SiO2 (amorphous, 4.1 surface OH per nm²), C atom (in C6H16NSi; bonded to 3 H and Si; one of 2 alike) of the adsorbed product of the step O-H* + SiMe3(NEt2) → O-SiMe2(NEt2)* + CH4, coverage 0.69 per nm² by PBEsol ΔSCF on r2SCAN+rVV10 geometries (remark: its lab check passed, but had no case like this; one small patch, and a learned potential made the glass; the surface is metastable, as it has a lower form; the product may have lower forms) => C 1s XPS peak position on a binding-energy scale zeroed at the adsorbate-free surface's vacuum level and calibrated with one measured line 289.78 eV